{"compound": "AlGa3S4F4", "space_group": "No. 156", "method": "rVV10", "lowest optical phonon at the zone centre (negative if imaginary) [cm⁻¹]": 69.65}
{"compound": "CdZn3Pb2O8", "space_group": "No. 166", "method": "DFT (r2SCAN)", "lowest optical phonon at the zone centre (negative if imaginary) [cm⁻¹]": 85.03}
{"compound": "epsilon-Cu3Sn", "space_group": "No. 59", "system": "+0.8% (001) biaxial strain", "method": "SevenNet-l3i5 (machine-learned potential)", "lowest optical phonon at the zone centre (negative if imaginary) [cm⁻¹]": 75.11}
{"compound": "Ir2ZnAl", "space_group": "P4/mmm", "method": "vdW-DF3-opt2", "lowest optical phonon at the zone centre (negative if imaginary) [cm⁻¹]": 105.7}
{"compound": "Nb2Hf2GeSi", "space_group": "No. 99", "method": "DFT-PBEsol", "lowest optical phonon at the zone centre (negative if imaginary) [cm⁻¹]": 86.76}
{"compound": "BaTa2O6", "space_group": "No. 12", "method": "PET-OMAD-S (machine-learned potential)", "lowest optical phonon at the zone centre (negative if imaginary) [cm⁻¹]": 76.99, "mean lattice thermal conductivity at 300 K [W/(m K)]": 4.027, "mean lattice thermal conductivity at 300 K with a single isotope of each element [W/(m K)]": 4.032}
{"compound": "YGaF6", "space_group": "Fm-3m", "method": "DFT (LDA)", "lowest optical phonon at the zone centre (negative if imaginary) [cm⁻¹]": -27.97, "mean electronic relative permittivity": 2.076, "long-wavelength refractive index (mean over directions)": 1.441, "birefringence (extraordinary less ordinary index)": 0.000}
{"compound": "Hg4CdSeTe4", "space_group": "No. 160", "method": "GAM", "lowest optical phonon at the zone centre (negative if imaginary) [cm⁻¹]": 15.87}
{"compound": "VNi8", "space_group": "I4/mmm", "method": "MACE-MPA-0 (machine-learned potential)", "lowest optical phonon at the zone centre (negative if imaginary) [cm⁻¹]": 154.2}
{"compound": "InPO4", "space_group": "No. 141", "method": "PET-OMAD-S (machine-learned potential)", "lowest optical phonon at the zone centre (negative if imaginary) [cm⁻¹]": 94.65, "mean lattice thermal conductivity at 300 K [W/(m K)]": 6.919, "lattice thermal conductivity across the c axis at 300 K [W/(m K)]": 6.094, "lattice thermal conductivity along the c axis at 300 K [W/(m K)]": 8.567, "mean lattice thermal conductivity at 300 K with a single isotope of each element [W/(m K)]": 6.928}
{"compound": "BiTlF6", "space_group": "No. 148", "system": "+1.2% (10-10) biaxial strain", "method": "DFT-PBEsol", "lowest optical phonon at the zone centre (negative if imaginary) [cm⁻¹]": 59.94, "mean electronic relative permittivity": 3.110, "long-wavelength refractive index (mean over directions)": 1.764}
{"compound": "SrLaPt2Ga2", "space_group": "P-3m1", "method": "hybrid DFT (HSE06)", "lowest optical phonon at the zone centre (negative if imaginary) [cm⁻¹]": 57.07}
{"compound": "InAuSn", "space_group": "No. 139", "method": "DFT (LDA)", "lowest optical phonon at the zone centre (negative if imaginary) [cm⁻¹]": 28.77}
{"compound": "Ta3ZrW2", "space_group": "P4/mmm", "method": "PET-OMAD-S (machine-learned potential)", "lowest optical phonon at the zone centre (negative if imaginary) [cm⁻¹]": 62.90}
{"compound": "AuAsO4", "space_group": "I-4", "method": "DFT-PBEsol", "lowest optical phonon at the zone centre (negative if imaginary) [cm⁻¹]": 167.8, "mean electronic relative permittivity": 5.138, "mean lattice thermal conductivity at 300 K [W/(m K)]": 16.12, "lattice thermal conductivity across the c axis at 300 K [W/(m K)]": 21.23, "lattice thermal conductivity along the c axis at 300 K [W/(m K)]": 5.883, "mean lattice thermal conductivity at 300 K with a single isotope of each element [W/(m K)]": 16.12}
{"compound": "ZrTi2Te6", "space_group": "No. 162", "method": "rVV10", "lowest optical phonon at the zone centre (negative if imaginary) [cm⁻¹]": 70.71}
{"compound": "Mo4Ag", "space_group": "I4/m", "method": "DFT-PBEsol", "lowest optical phonon at the zone centre (negative if imaginary) [cm⁻¹]": 135.2, "resistivity from phonons at 300 K (in the basal plane) [μΩ cm]": 46.76, "resistivity from phonons at 300 K (along c) [μΩ cm]": 35.30, "electron-phonon coupling constant λ": 0.860, "electrons' mean free path at 300 K [nm]": 2.816}
{"compound": "Ba4MgTe5", "space_group": "No. 139", "method": "hybrid DFT (HSE06)", "lowest optical phonon at the zone centre (negative if imaginary) [cm⁻¹]": -136.9}
{"compound": "HgCd4Se2Te3", "space_group": "No. 160", "method": "Stillinger-Weber (force field)", "lowest optical phonon at the zone centre (negative if imaginary) [cm⁻¹]": 29.57}
{"compound": "SrGaTlS4", "space_group": "No. 125", "method": "MACE-MPA-0 (machine-learned potential)", "lowest optical phonon at the zone centre (negative if imaginary) [cm⁻¹]": 33.02}
{"compound": "MgZr3N", "space_group": "No. 47", "system": "uniaxially strained by -1.2% along [100]", "method": "hybrid DFT (HSE06)", "lowest optical phonon at the zone centre (negative if imaginary) [cm⁻¹]": 145.7}
{"compound": "CaInP", "space_group": "No. 156", "method": "PET-OMAD-S (machine-learned potential)", "lowest optical phonon at the zone centre (negative if imaginary) [cm⁻¹]": 133.4}
{"compound": "NaAlHfO4", "space_group": "No. 82", "method": "MACE-MPA-0 (machine-learned potential)", "lowest optical phonon at the zone centre (negative if imaginary) [cm⁻¹]": 118.2}
{"compound": "V2Co", "space_group": "No. 140", "method": "hybrid DFT (HSE06)", "lowest optical phonon at the zone centre (negative if imaginary) [cm⁻¹]": 145.5}